DFT results

formula & space group & case & method & result & observed \\
\hline
CdTe (cadmium(II) telluride) & - & tellurium-site selenium, 1 in every 16 substituted & PBE0@PBE & calculated max. energy gap near EF 1.909 eV; calculated E_gap (HOMO-LUMO) 1.909 eV & undoped CdTe (cubic, F-43m): band gap 1.44 eV (direct) \\
zinc-blende cadmium(II) sulfide & - & - & DFT-LDA & cell length a 5.773 angstrom; D_calc 4.987 g/cm3; nearest-neighbor distance averaged over all atoms 2.500 angstrom; average distance d_avg from Cd to the 4 nearest atoms 2.500 angstrom & a = 5.839 Å (cubic), density 4.82 g/cm³ (cubic) \\
Al3Cu3Ru4 & C2/m & (100) surface, 14.5 Å thick layer & DFT (r2SCAN) & calculated band gap 0.00 eV & - \\
MgZnO2 & Pmn21 & (100) surface, 9.8 Å film & SevenNet-l3i5 (machine-learned potential) & surface energy 1.10 J/m2 & - \\